At the DFT-r2SCAN level, HfNiAuAl (space group P-3m1) shows a K0 of 160 GPa. At the DFT-r2SCAN level, LuRhIn (space group Pnma) shows a K0 of 113 GPa. According to DFT-r2SCAN, YAgSi (space group P-62m) has a K0 of 94 GPa. At the DFT-r2SCAN level, C14 YbOs2 shows a K0 of 217 GPa. At the DFT-r2SCAN level, Ba3SrPa2O9 (space group C2) shows a K0 of 102 GPa. According to DFT-r2SCAN, HfZr5 (space group P6/mmm) has a K0 of 100 GPa. According to DFT-r2SCAN, Ca6AsP2N (space group P2_1/c) has a K0 of 52 GPa. At the r²SCAN+rVV10 level, AgPSe2 (space group P2_12_12_1) shows a K0 of 8 GPa.